Simulation summary

formula  space group  theory  remark  conduction-band effective mass [m0]
PbFCl-type CaFI  -  r²SCAN+D3(BJ)  doubtful  0.62
trigonal AlB5N4P2  P3m1  rev-vdW-DF2  -  0.85